Calculated properties

compound & symmetry & case & functional & remark & ionization potential (IP) [eV] \\
\hline
AgInS2 & Pna21 & (100) surface, 14.0 Å film & r²SCAN+D4 & - & 5.91 \\
Li2Nb2SSe3 (11-20) & P3m1 & 8.6 Å thin film & PBEsol & - & 4.29 \\
Mg2SeTe (11-20) & R-3m & 6.0 Å thin film & HISS & - & 5.11 \\
Hg2SnSiAs4 & I-4 & (100) surface, 6.0 Å film & PBEsol & - & 5.01 \\
Cs2F6KNi (1 1 0) & Fm-3m & 6.3 Å thin film & PBEsol & - & 4.84 \\
BaBiCu (1 1 0) & I4_1md & 8.3 Å thin film & PBEsol & - & 3.55 \\
disodium chromate (Na2CrO4) & I-42m & (1 0 0)-oriented surface, 5.5 Å thin film & r2SCAN & - & 6.64 \\
K2CdO2 & Pbcn & (010) surface, 6.1 Å film & LDA & doubtful: the cells may differ in a second way, such as a distortion that only some of them made, so their differences needn't come from the stated change & 2.72 \\